Fe1 Rh3 Sb8 (P2/m) by r2SCAN -> net moment 0.0 μB/atom
Rb2BaU2O7 (I4/mmm) by r2SCAN+U -> net moment 0.0 μB/atom
Ag1 Rb2 S8 Sn3 (R3m) by r2SCAN+rVV10 -> net moment 0.0 μB/atom
Eu4N2BrCl (P-6m2) by r2SCAN -> net moment 3.5 μB/atom
Cs2HgNpBr6 (Pmmn) by r2SCAN+U -> net moment 0.0 μB/atom
Ba1 Ge1 La1 (Cmcm) by r2SCAN -> net moment 0.0 μB/atom
Ba12 In1 Si5 (Immm) by r2SCAN -> net moment 0.1 μB/atom
Ag2CdMnBr6 (R3) by r2SCAN+U+rVV10 -> net moment 0.0 μB/atom